Calculated properties

AlBr adsorbate on W(110) | RPBE//rev-vdW-DF2 (remark: the same calculation in rev-vdW-DF2 missed its lab check) | E<sub>ads</sub> (negative if bound): -2.53 eV | formation energy referenced to solid Al and gas-phase HBr and H<sub>2</sub>: -2.22 eV
homolytic cleavage of the C–I bond in gaseous CI | r2SCAN-D4//ωB97X-D3(BJ) (remark: not checked against measurements) | bond dissociation energy D_0: 2.89 eV